Relaxed structures from a DFT study of S at the Σ3 (111)[1-10] symmetric tilt grain boundary in bcc W

They can include metastable forms and reference structures, such as a clean host or a free molecule. Learned potentials proposed many of the starting structures, and made any amorphous part.

A periodic cell (1 S and 120 W atoms), relaxed in r2SCAN with the first 20 atoms held:
121
Lattice="8.9633 0 0 4.4816 7.7624 0 0 0 28.1601" pbc="T T T"
W 0 0 0
W 4.482 0 0
W 2.241 3.881 0
W 6.722 3.881 0
W 4.482 2.587 1.243
W 8.963 2.587 1.243
W 6.722 6.469 1.243
W 11.204 6.469 1.243
W 2.241 1.294 1.998
W 6.722 1.294 1.998
W 4.482 5.175 1.998
W 8.963 5.175 1.998
W 2.241 1.294 26.162
W 6.722 1.294 26.162
W 4.482 5.175 26.162
W 8.963 5.175 26.162
W 4.482 2.587 26.917
W 8.963 2.587 26.917
W 6.722 6.469 26.917
W 11.204 6.469 26.917
W 2.24 3.881 2.888
W 6.724 3.881 2.888
W 4.482 7.762 2.89
W 8.963 7.761 2.888
W 4.482 2.586 3.846
W 8.963 2.586 3.85
W 6.723 6.467 3.851
W 11.204 6.467 3.85
W 2.241 1.291 4.728
W 6.723 1.291 4.729
W 4.482 5.173 4.728
W 8.964 5.173 4.732
W 2.239 3.878 5.637
W 6.725 3.877 5.637
W 4.482 7.76 5.638
W 8.964 7.758 5.637
W 4.482 2.586 6.558
W 8.964 2.584 6.566
W 6.722 6.468 6.565
W 11.206 6.467 6.566
W 2.238 1.289 7.468
W 6.726 1.289 7.468
W 4.482 5.177 7.463
W 8.963 5.172 7.47
W 0.001 -0.001 8.398
W 6.727 3.882 8.387
W 11.2 3.882 8.387
W 8.964 7.755 8.388
W 4.482 2.582 9.248
W 8.964 2.585 9.302
W 6.721 6.467 9.304
W 11.207 6.467 9.304
W 2.246 1.293 10.183
W 6.719 1.293 10.183
W 4.482 5.164 10.178
W 8.964 5.175 10.192
W 8.964 0.005 11.145
W 6.739 3.888 11.131
W 11.19 3.888 11.13
W 8.964 7.739 11.133
W 4.483 2.547 11.935
W 8.964 2.589 12.056
W 6.727 6.469 12.058
W 11.201 6.468 12.057
W 2.216 1.261 12.822
W 6.749 1.261 12.822
W 8.965 5.174 12.829
W 4.483 5.268 12.787
W 4.482 0.019 14.08
W 8.963 0.025 14.08
S 4.482 3.173 14.08
W 6.796 3.879 14.08
W 11.13 3.88 14.08
W 2.215 1.261 15.338
W 6.747 1.26 15.338
W 8.962 5.174 15.331
W 4.48 5.268 15.373
W 8.963 2.589 16.104
W 6.725 6.468 16.102
W 11.2 6.468 16.102
W 4.481 2.547 16.225
W 8.963 0.005 17.015
W 6.737 3.888 17.03
W 11.188 3.888 17.029
W 8.963 7.739 17.027
W 2.244 1.293 17.977
W 6.718 1.293 17.977
W 4.481 5.164 17.982
W 8.963 5.175 17.968
W 4.481 2.582 18.912
W 8.963 2.585 18.858
W 6.719 6.467 18.856
W 11.206 6.467 18.856
W -0.001 -0.001 19.762
W 6.726 3.882 19.773
W 11.199 3.882 19.773
W 8.963 7.755 19.772
W 2.237 1.289 20.692
W 6.726 1.289 20.692
W 4.481 5.177 20.697
W 8.963 5.172 20.69
W 4.481 2.586 21.602
W 8.963 2.584 21.594
W 6.72 6.467 21.594
W 11.205 6.467 21.595
W 2.239 3.877 22.523
W 6.724 3.878 22.523
W 4.481 7.76 22.522
W 8.963 7.758 22.523
W 2.24 1.291 23.431
W 6.722 1.291 23.432
W 4.481 5.173 23.432
W 8.963 5.173 23.428
W 4.481 2.586 24.314
W 8.963 2.586 24.31
W 6.722 6.467 24.309
W 11.204 6.467 24.309
W 6.723 3.881 25.272
W 11.203 3.881 25.272
W 4.481 7.762 25.27
W 8.963 7.761 25.271

A periodic cell (1 S and 120 W atoms), relaxed in r2SCAN with the first 20 atoms held:
121
Lattice="8.9633 0 0 4.4816 7.7624 0 0 0 28.1601" pbc="T T T"
W 0 0 0
W 4.482 0 0
W 2.241 3.881 0
W 6.722 3.881 0
W 4.482 2.587 1.243
W 8.963 2.587 1.243
W 6.722 6.469 1.243
W 11.204 6.469 1.243
W 2.241 1.294 1.998
W 6.722 1.294 1.998
W 4.482 5.175 1.998
W 8.963 5.175 1.998
W 2.241 1.294 26.162
W 6.722 1.294 26.162
W 4.482 5.175 26.162
W 8.963 5.175 26.162
W 4.482 2.587 26.917
W 8.963 2.587 26.917
W 6.722 6.469 26.917
W 11.204 6.469 26.917
W 6.72 3.88 2.892
W 11.2 3.88 2.891
W 8.96 7.759 2.891
W 13.442 7.76 2.889
W 4.474 2.583 3.845
W 8.956 2.583 3.851
W 6.715 6.464 3.852
W 11.198 6.465 3.851
W 2.231 1.287 4.726
W 6.715 1.287 4.731
W 4.473 5.172 4.731
W 8.954 5.169 4.736
W 6.714 3.875 5.642
W 11.19 3.875 5.638
W 8.952 7.752 5.638
W 13.434 7.756 5.645
W 4.469 2.58 6.538
W 8.949 2.58 6.568
W 6.709 6.46 6.568
W 11.188 6.46 6.568
W 2.222 1.283 7.465
W 6.707 1.28 7.468
W 4.463 5.168 7.467
W 8.945 5.165 7.479
W 6.711 3.876 8.406
W 11.174 3.88 8.394
W 8.946 7.738 8.394
W 13.418 7.748 8.397
W 4.485 2.589 9.222
W 8.935 2.583 9.309
W 6.705 6.445 9.31
W 11.175 6.45 9.307
W 2.142 1.236 10.15
W 6.744 1.268 10.194
W 4.471 5.205 10.193
W 8.927 5.154 10.217
W 6.657 3.84 11.213
W 11.167 3.878 11.161
W 8.946 7.73 11.163
W 13.418 7.746 11.153
S 4.008 2.315 11.416
W 8.938 2.587 12.083
W 6.712 6.444 12.082
W 11.172 6.447 12.069
W 6.771 1.24 12.814
W 2.179 1.255 12.811
W 4.463 5.238 12.813
W 8.954 5.166 12.845
W 4.541 2.618 13.566
W 0.025 0.008 14.069
W 6.796 3.922 14.16
W 11.172 3.932 14.179
W 8.993 7.703 14.178
W 2.268 1.306 15.328
W 6.755 1.305 15.334
W 4.51 5.192 15.334
W 8.989 5.186 15.36
W 8.989 2.586 16.116
W 6.738 6.486 16.116
W 11.241 6.487 16.12
W 4.513 2.601 16.199
W 0.028 0.013 17.01
W 4.506 0.001 17.038
W 2.257 3.897 17.038
W 6.759 3.899 17.033
W 2.264 1.305 17.972
W 6.743 1.305 17.971
W 4.504 5.183 17.971
W 8.986 5.185 17.98
W 4.501 2.596 18.887
W 8.984 2.594 18.86
W 6.739 6.48 18.86
W 11.229 6.481 18.859
W 0.018 0.009 19.767
W 4.5 0.007 19.773
W 2.258 3.891 19.774
W 6.742 3.891 19.773
W 2.254 1.299 20.694
W 6.74 1.299 20.695
W 4.497 5.185 20.695
W 8.98 5.183 20.694
W 4.495 2.593 21.6
W 8.976 2.592 21.595
W 6.734 6.474 21.595
W 11.218 6.474 21.596
W 0.01 0.004 22.521
W 4.492 0.003 22.524
W 2.25 3.884 22.524
W 6.734 3.884 22.523
W 2.248 1.296 23.431
W 6.731 1.296 23.431
W 4.49 5.179 23.431
W 8.971 5.178 23.429
W 4.487 2.59 24.312
W 8.969 2.59 24.31
W 6.728 6.471 24.31
W 11.21 6.471 24.31
W 0.003 0.002 25.27
W 4.484 0.001 25.271
W 2.244 3.883 25.27
W 6.726 3.883 25.27

A periodic cell (1 S and 119 W atoms), relaxed in r2SCAN with the first 20 atoms held:
120
Lattice="8.9633 0 0 4.4816 7.7624 0 0 0 28.1601" pbc="T T T"
W 0 0 0
W 4.482 0 0
W 2.241 3.881 0
W 6.722 3.881 0
W 4.482 2.587 1.243
W 8.963 2.587 1.243
W 6.722 6.469 1.243
W 11.204 6.469 1.243
W 2.241 1.294 1.998
W 6.722 1.294 1.998
W 4.482 5.175 1.998
W 8.963 5.175 1.998
W 2.241 1.294 26.162
W 6.722 1.294 26.162
W 4.482 5.175 26.162
W 8.963 5.175 26.162
W 4.482 2.587 26.917
W 8.963 2.587 26.917
W 6.722 6.469 26.917
W 11.204 6.469 26.917
W 2.245 3.877 2.911
W 6.727 3.877 2.911
W 4.486 7.759 2.911
W 8.967 7.758 2.911
W 4.489 2.581 3.87
W 8.972 2.58 3.869
W 6.73 6.461 3.87
W 11.212 6.461 3.87
W 2.251 1.284 4.765
W 6.735 1.284 4.764
W 4.492 5.165 4.764
W 8.974 5.163 4.765
W 2.255 3.865 5.679
W 6.736 3.867 5.678
W 4.499 7.752 5.678
W 8.974 7.751 5.675
W 4.499 2.572 6.611
W 8.981 2.572 6.618
W 6.74 6.455 6.611
W 11.222 6.453 6.61
W 2.262 1.276 7.532
W 6.741 1.277 7.513
W 4.503 5.158 7.515
W 8.982 5.16 7.512
W 8.983 7.746 8.447
W 2.268 3.854 8.453
W 6.745 3.863 8.453
W 4.513 7.743 8.453
W 4.499 2.565 9.37
W 8.997 2.562 9.374
W 11.234 6.444 9.357
W 6.745 6.456 9.371
W 6.759 1.278 10.238
W 4.515 5.149 10.243
W 8.989 5.141 10.237
W 2.257 1.276 10.322
W 6.768 3.848 11.198
W 2.252 3.874 11.219
W 4.487 7.744 11.217
W 9.05 7.703 11.179
W 4.495 2.562 12.141
W 11.23 6.444 12.09
W 6.744 6.462 12.147
W 9.043 2.531 12.191
S 2.79 0.974 12.744
W 6.759 1.287 12.84
W 4.514 5.147 12.842
W 8.979 5.134 12.838
W 6.7 3.888 14.067
W 11.185 3.983 14.113
W 9.061 7.702 14.11
W 13.342 7.72 14.113
W 2.18 1.324 14.982
W 6.681 1.305 15.316
W 4.438 5.196 15.317
W 8.929 5.2 15.315
W 4.425 2.595 16.002
W 8.944 2.596 15.976
W 6.685 6.507 16
W 11.17 6.485 16.086
W 4.417 0.034 16.941
W 8.957 0.035 16.944
W 11.167 3.865 16.942
W 6.689 3.898 16.959
W 2.203 1.313 17.853
W 6.695 1.315 17.915
W 4.458 5.187 17.916
W 8.93 5.185 17.915
W 4.449 2.598 18.796
W 8.94 2.599 18.8
W 6.696 6.489 18.797
W 11.176 6.483 18.804
W 4.453 0.017 19.703
W 8.943 0.016 19.704
W 6.698 3.895 19.71
W 11.18 3.89 19.703
W 2.221 1.304 20.63
W 6.702 1.302 20.645
W 4.46 5.186 20.645
W 8.945 5.187 20.646
W 4.462 2.595 21.545
W 8.947 2.596 21.544
W 6.705 6.48 21.545
W 11.187 6.477 21.55
W 4.465 0.008 22.485
W 8.952 0.007 22.485
W 6.708 3.887 22.482
W 11.19 3.884 22.484
W 2.229 1.299 23.393
W 6.712 1.3 23.392
W 4.471 5.18 23.393
W 8.951 5.179 23.393
W 4.473 2.592 24.292
W 8.955 2.592 24.293
W 6.714 6.472 24.292
W 11.196 6.472 24.29
W 4.477 0.002 25.248
W 8.959 0.002 25.248
W 6.718 3.884 25.249
W 11.199 3.884 25.249

A periodic cell (1 S and 119 W atoms), relaxed in r2SCAN with the first 20 atoms held:
120
Lattice="8.9633 0 0 4.4816 7.7624 0 0 0 28.1601" pbc="T T T"
W 0 0 0
W 4.482 0 0
W 2.241 3.881 0
W 6.722 3.881 0
W 4.482 2.587 1.243
W 8.963 2.587 1.243
W 6.722 6.469 1.243
W 11.204 6.469 1.243
W 2.241 1.294 1.998
W 6.722 1.294 1.998
W 4.482 5.175 1.998
W 8.963 5.175 1.998
W 2.241 1.294 26.162
W 6.722 1.294 26.162
W 4.482 5.175 26.162
W 8.963 5.175 26.162
W 4.482 2.587 26.917
W 8.963 2.587 26.917
W 6.722 6.469 26.917
W 11.204 6.469 26.917
W 6.724 3.881 2.902
W 11.203 3.881 2.904
W 4.482 7.761 2.905
W 8.964 7.761 2.904
W 4.481 2.586 3.861
W 8.963 2.584 3.862
W 6.722 6.468 3.862
W 11.205 6.468 3.862
W 2.242 1.292 4.754
W 6.722 1.293 4.754
W 4.482 5.171 4.753
W 8.963 5.172 4.757
W 2.24 3.879 5.664
W 6.724 3.878 5.664
W 4.481 7.759 5.671
W 8.964 7.758 5.664
W 4.481 2.585 6.594
W 8.966 2.585 6.593
W 6.724 6.468 6.593
W 11.204 6.467 6.593
W 2.243 1.292 7.492
W 6.72 1.289 7.493
W 4.479 5.171 7.493
W 8.964 5.173 7.503
W 6.725 3.881 8.426
W 11.204 3.883 8.435
W 4.481 7.759 8.444
W 8.967 7.758 8.435
W 8.969 2.579 9.333
W 6.721 6.473 9.333
W 11.202 6.464 9.343
W 4.482 2.584 9.354
W 2.207 1.269 10.202
W 6.758 1.288 10.195
W 4.498 5.203 10.197
W 8.956 5.167 10.232
W 6.762 3.899 11.165
W 11.192 3.872 11.198
W 8.954 7.748 11.2
W 13.426 7.749 11.244
S 4.26 2.454 11.859
W 8.945 2.563 12.122
W 6.697 6.456 12.123
W 11.221 6.473 12.12
W 2.266 1.304 12.801
W 6.591 1.365 12.767
W 4.481 5.024 12.769
W 8.968 5.171 12.833
W 6.777 3.909 14.121
W 11.134 3.902 14.139
W 8.951 7.682 14.138
W 13.419 7.739 14.094
W 2.218 1.273 15.279
W 6.725 1.272 15.251
W 4.471 5.179 15.254
W 8.954 5.163 15.317
W 4.477 2.578 16.043
W 8.95 2.569 16.094
W 6.705 6.457 16.095
W 11.199 6.46 16.095
W 2.241 3.866 16.978
W 6.706 3.865 16.973
W 8.955 7.761 16.978
W 13.436 7.752 16.966
W 2.238 1.287 17.93
W 6.71 1.287 17.92
W 4.474 5.16 17.921
W 8.955 5.165 17.945
W 4.476 2.58 18.811
W 8.956 2.576 18.824
W 6.713 6.461 18.824
W 11.2 6.462 18.823
W 6.716 3.874 19.732
W 11.199 3.875 19.733
W 8.958 7.757 19.733
W 13.438 7.756 19.731
W 2.236 1.287 20.662
W 6.717 1.286 20.66
W 4.476 5.168 20.66
W 8.958 5.168 20.664
W 4.477 2.582 21.563
W 8.958 2.581 21.568
W 6.717 6.463 21.568
W 11.2 6.463 21.567
W 2.237 3.875 22.499
W 6.718 3.875 22.498
W 4.478 7.756 22.499
W 8.96 7.757 22.499
W 2.239 1.29 23.408
W 6.719 1.29 23.407
W 4.479 5.17 23.408
W 8.96 5.17 23.409
W 4.479 2.585 24.297
W 8.961 2.584 24.297
W 6.72 6.465 24.297
W 11.202 6.466 24.297
W 2.24 3.88 25.257
W 6.721 3.88 25.257
W 8.962 7.761 25.257
W 13.443 7.761 25.256

A slab (1 S and 120 W atoms), relaxed in r2SCAN with the first 20 atoms held:
121
Lattice="8.9633 0 0 4.4816 7.7624 0 0 0 39.32" pbc="T T F"
W 2.237 1.299 18.134
W 6.719 1.299 18.134
W 4.478 5.181 18.134
W 8.96 5.181 18.134
W 4.478 2.593 18.867
W 8.96 2.593 18.867
W 6.719 6.474 18.867
W 11.2 6.474 18.867
W 4.478 0.006 20.116
W 8.959 0.006 20.116
W 6.719 3.887 20.116
W 11.2 3.887 20.116
W 4.478 2.593 21.348
W 8.96 2.593 21.348
W 6.719 6.474 21.348
W 11.2 6.474 21.348
W 2.237 1.299 22.105
W 6.719 1.299 22.105
W 4.478 5.181 22.105
W 8.96 5.181 22.105
S 4.478 3.551 5.457
W 8.96 0.062 6.465
W 6.729 3.866 6.46
W 11.191 3.866 6.46
W 8.96 7.738 6.474
W 2.227 1.266 7.222
W 6.729 1.266 7.222
W 8.96 5.167 7.193
W 4.478 5.278 7.199
W 4.478 2.552 7.936
W 8.96 2.607 7.913
W 6.733 6.458 7.946
W 11.186 6.458 7.946
W 8.96 0.01 8.972
W 2.25 3.886 8.964
W 6.706 3.886 8.964
W 8.96 7.754 8.968
W 2.239 1.297 9.858
W 6.717 1.297 9.858
W 4.478 5.184 9.862
W 8.96 5.171 9.859
W 4.478 2.592 10.793
W 8.96 2.594 10.792
W 6.72 6.47 10.798
W 11.199 6.47 10.798
W 4.478 0.007 11.71
W 8.96 0.006 11.709
W 6.716 3.885 11.707
W 11.203 3.885 11.707
W 2.237 1.297 12.635
W 6.719 1.297 12.635
W 4.478 5.179 12.638
W 8.96 5.177 12.636
W 4.478 2.592 13.532
W 8.96 2.593 13.529
W 6.719 6.472 13.531
W 11.2 6.472 13.531
W 4.478 0.004 14.46
W 8.96 0.004 14.461
W 6.719 3.884 14.46
W 11.201 3.884 14.46
W 2.237 1.298 15.365
W 6.72 1.298 15.365
W 4.478 5.179 15.366
W 8.96 5.179 15.365
W 4.478 2.592 16.258
W 8.96 2.593 16.259
W 6.72 6.474 16.259
W 11.2 6.474 16.259
W 4.478 0.006 17.217
W 8.96 0.005 17.218
W 6.719 3.887 17.218
W 11.201 3.887 17.218
W 4.478 0.006 23.009
W 8.96 0.006 23.009
W 6.719 3.887 23.009
W 11.201 3.887 23.009
W 4.478 2.593 23.971
W 8.96 2.593 23.971
W 6.719 6.474 23.971
W 11.2 6.474 23.971
W 2.237 1.299 24.852
W 6.719 1.299 24.852
W 4.478 5.18 24.852
W 8.96 5.18 24.852
W 4.478 0.005 25.767
W 8.96 0.005 25.767
W 6.719 3.886 25.767
W 11.2 3.886 25.767
W 4.478 2.592 26.68
W 8.96 2.592 26.68
W 6.719 6.474 26.68
W 11.2 6.474 26.68
W 2.237 1.3 27.597
W 6.719 1.3 27.597
W 4.478 5.181 27.597
W 8.96 5.181 27.597
W 4.478 0.006 28.522
W 8.96 0.006 28.522
W 6.719 3.887 28.522
W 11.2 3.887 28.522
W 4.478 2.593 29.453
W 8.96 2.593 29.453
W 6.719 6.474 29.453
W 11.2 6.474 29.453
W 2.237 1.298 30.334
W 6.719 1.298 30.334
W 4.478 5.179 30.334
W 8.96 5.179 30.334
W 4.478 0.004 31.383
W 8.96 0.004 31.383
W 6.719 3.885 31.383
W 11.2 3.885 31.383
W 4.478 2.591 32.097
W 8.96 2.591 32.097
W 6.719 6.472 32.097
W 11.2 6.472 32.097
W 2.237 1.297 32.825
W 6.719 1.297 32.825
W 4.478 5.178 32.825
W 8.96 5.178 32.825

A slab (1 S and 120 W atoms), relaxed in r2SCAN with the first 20 atoms held:
121
Lattice="8.9633 0 0 4.4816 7.7624 0 0 0 39.32" pbc="T T F"
W 2.237 1.299 18.134
W 6.719 1.299 18.134
W 4.478 5.181 18.134
W 8.96 5.181 18.134
W 4.478 2.593 18.867
W 8.96 2.593 18.867
W 6.719 6.474 18.867
W 11.2 6.474 18.867
W 4.478 0.006 20.116
W 8.959 0.006 20.116
W 6.719 3.887 20.116
W 11.2 3.887 20.116
W 4.478 2.593 21.348
W 8.96 2.593 21.348
W 6.719 6.474 21.348
W 11.2 6.474 21.348
W 2.237 1.299 22.105
W 6.719 1.299 22.105
W 4.478 5.181 22.105
W 8.96 5.181 22.105
W 6.718 3.879 6.488
W 11.2 3.879 6.488
W 8.959 7.76 6.488
W 13.441 7.76 6.488
W 2.237 1.293 7.211
W 6.719 1.293 7.211
W 4.478 5.174 7.211
W 8.959 5.174 7.211
W 4.478 2.587 7.911
W 8.959 2.587 7.911
W 6.718 6.468 7.911
W 11.2 6.468 7.911
W 4.478 0.001 8.976
W 8.959 0.001 8.976
W 6.718 3.882 8.976
W 11.2 3.882 8.976
W 2.237 1.295 9.852
W 6.719 1.295 9.852
W 4.478 5.176 9.852
W 8.959 5.176 9.852
W 4.478 2.591 10.795
W 8.959 2.591 10.795
W 6.719 6.472 10.795
W 11.2 6.472 10.795
W 4.478 0.004 11.71
W 8.959 0.004 11.71
W 6.719 3.885 11.71
W 11.2 3.885 11.71
W 2.237 1.296 12.637
W 6.719 1.296 12.637
W 4.478 5.178 12.637
W 8.96 5.178 12.637
W 4.478 2.591 13.528
W 8.96 2.591 13.528
W 6.719 6.473 13.528
W 11.2 6.473 13.528
W 4.478 0.004 14.459
W 8.96 0.004 14.459
W 6.719 3.885 14.459
W 11.2 3.885 14.459
W 2.237 1.298 15.364
W 6.719 1.298 15.364
W 4.478 5.179 15.364
W 8.96 5.179 15.364
W 4.478 2.592 16.259
W 8.96 2.592 16.259
W 6.719 6.473 16.259
W 11.2 6.473 16.259
W 4.478 0.005 17.217
W 8.96 0.005 17.217
W 6.719 3.887 17.217
W 11.2 3.886 17.217
W 4.478 0.005 23.008
W 8.959 0.005 23.009
W 6.719 3.887 23.007
W 11.2 3.887 23.007
W 4.478 2.592 23.966
W 8.96 2.592 23.969
W 6.719 6.474 23.969
W 11.2 6.473 23.97
W 8.96 5.179 24.85
W 2.237 1.298 24.853
W 6.717 1.297 24.851
W 4.476 5.178 24.851
W 4.479 0.003 25.765
W 8.956 0.002 25.766
W 6.717 3.884 25.763
W 11.2 3.886 25.764
W 4.48 2.592 26.683
W 8.957 2.59 26.68
W 6.716 6.472 26.68
W 11.201 6.473 26.686
W 2.232 1.296 27.593
W 6.721 1.293 27.606
W 4.475 5.185 27.606
W 8.962 5.181 27.599
W 4.477 0.001 28.52
W 8.958 0.003 28.529
W 6.722 3.888 28.518
W 11.196 3.887 28.52
W 4.47 2.588 29.403
W 8.96 2.584 29.44
W 6.712 6.478 29.44
W 11.208 6.477 29.474
W 2.24 1.299 30.345
W 8.971 5.184 30.348
W 6.702 1.3 30.358
W 4.472 5.162 30.358
W 6.732 3.892 31.252
W 11.205 3.899 31.335
W 8.976 7.761 31.335
W 13.433 7.761 31.374
W 4.447 2.572 32.098
W 8.948 2.595 32.083
W 6.717 6.459 32.082
W 11.226 6.485 32.153
W 2.186 1.266 32.844
W 8.949 5.172 32.839
W 6.692 1.399 32.915
W 4.554 5.104 32.914
S 5.302 3.064 34.29

A slab (1 S and 119 W atoms), relaxed in r2SCAN with the first 20 atoms held:
120
Lattice="8.9633 0 0 4.4816 7.7624 0 0 0 39.32" pbc="T T F"
W 2.237 1.299 18.134
W 6.719 1.299 18.134
W 4.478 5.181 18.134
W 8.96 5.181 18.134
W 4.478 2.593 18.867
W 8.96 2.593 18.867
W 6.719 6.474 18.867
W 11.2 6.474 18.867
W 4.478 0.006 20.116
W 8.959 0.006 20.116
W 6.719 3.887 20.116
W 11.2 3.887 20.116
W 4.478 2.593 21.348
W 8.96 2.593 21.348
W 6.719 6.474 21.348
W 11.2 6.474 21.348
W 2.237 1.299 22.105
W 6.719 1.299 22.105
W 4.478 5.181 22.105
W 8.96 5.181 22.105
S 12.768 7.374 6.393
W 11.13 3.847 6.483
W 6.71 3.875 6.479
W 8.895 7.714 6.481
W 2.271 1.312 7.249
W 6.708 1.303 7.209
W 4.48 5.161 7.21
W 8.942 5.165 7.227
W 4.459 2.575 7.989
W 8.961 2.613 8.005
W 11.147 6.438 8.024
W 6.742 6.455 8.007
W 0.017 0.012 8.888
W 6.705 3.874 8.974
W 11.19 3.885 8.978
W 8.957 7.752 8.978
W 6.716 1.293 9.848
W 4.475 5.174 9.848
W 2.235 1.293 9.855
W 8.944 5.167 9.883
W 4.476 2.588 10.793
W 8.951 2.577 10.792
W 6.704 6.47 10.793
W 11.205 6.474 10.782
W 4.477 0.005 11.719
W 8.954 0 11.685
W 6.712 3.881 11.721
W 11.201 3.883 11.72
W 2.234 1.294 12.636
W 6.716 1.292 12.632
W 4.474 5.175 12.631
W 8.958 5.176 12.63
W 4.475 2.589 13.535
W 8.958 2.582 13.53
W 6.71 6.475 13.53
W 11.204 6.473 13.534
W 8.957 0.001 14.461
W 6.718 3.884 14.46
W 11.197 3.883 14.462
W 8.958 7.761 14.461
W 2.236 1.297 15.369
W 6.718 1.298 15.367
W 4.478 5.177 15.367
W 8.957 5.177 15.367
W 4.477 2.591 16.257
W 8.959 2.591 16.259
W 6.718 6.472 16.258
W 11.199 6.472 16.258
W 4.478 0.004 17.217
W 8.959 0.004 17.214
W 6.719 3.886 17.218
W 11.199 3.887 17.217
W 4.478 0.006 23.01
W 8.96 0.005 23.01
W 6.719 3.887 23.009
W 11.201 3.887 23.01
W 4.478 2.593 23.971
W 8.96 2.593 23.971
W 6.719 6.474 23.971
W 11.201 6.474 23.971
W 2.237 1.299 24.852
W 6.719 1.299 24.852
W 4.478 5.18 24.852
W 8.96 5.18 24.852
W 4.478 0.004 25.767
W 8.96 0.004 25.767
W 6.719 3.886 25.767
W 11.2 3.886 25.767
W 4.478 2.592 26.68
W 8.96 2.592 26.68
W 6.719 6.473 26.68
W 11.2 6.473 26.68
W 2.237 1.3 27.598
W 6.719 1.3 27.598
W 4.478 5.181 27.598
W 8.96 5.181 27.598
W 4.478 0.006 28.522
W 8.96 0.006 28.522
W 6.719 3.887 28.522
W 11.2 3.887 28.522
W 4.478 2.593 29.454
W 8.96 2.593 29.454
W 6.719 6.474 29.454
W 11.2 6.474 29.454
W 2.237 1.298 30.335
W 6.719 1.298 30.335
W 4.478 5.179 30.335
W 8.96 5.179 30.335
W 4.478 0.004 31.384
W 8.96 0.004 31.384
W 6.719 3.885 31.384
W 11.2 3.885 31.384
W 4.478 2.591 32.098
W 8.96 2.591 32.098
W 6.719 6.472 32.098
W 11.2 6.472 32.098
W 2.237 1.297 32.826
W 6.719 1.297 32.826
W 4.478 5.178 32.826
W 8.96 5.178 32.826
